- bare Ta(110) slab, O atom (in C2H5O; bonded to C, and to 3 Ta of the surface) of reacted EtOH (split into C2H5O (on Ta) and H (on Ta)), adsorbed at a surface density of 0.81 × 10¹⁴ per cm²: r²SCAN ΔSCF on r²SCAN+rVV10 geometries (remark: not checked against measurements; other products may be lower) core-level O 1s binding-energy shift (relative to O bonded to H and C in gaseous EtOH, after adding the adsorbate-free surface's work function) -1.58 eV, initial-state part of the O 1s shift (relative to O bonded to H and C in gaseous EtOH, after adding the adsorbate-free surface's work function) 2.64 eV, final-state (screening) part of the O 1s shift (relative to O bonded to H and C in gaseous EtOH, after adding the adsorbate-free surface's work function) -4.22 eV
- amorphous indium gallium zinc oxide with an atomic ratio of In:Ga:Zn = 1:1:2, O atom (neighbours Zn at 1.92 Å (which has 4 O), Zn at 2.01 Å (3 O), Zn at 2.07 Å (4 O), Zn at 2.13 Å (4 O); 2.49 Å from the defect) at an O vacancy (charge 0; the missing O was bonded to 1 In and 3 Zn; nearest metals In at 1.6 Å, Zn at 1.8 Å, Zn at 2.3 Å, Zn at 2.4 Å and Ga at 3.6 Å): LAK ΔSCF on r²SCAN geometries (remark: not checked against measurements; a learned potential made the glass) ΔBE(O 1s) relative to the O mean in the defect-free film 0.47 eV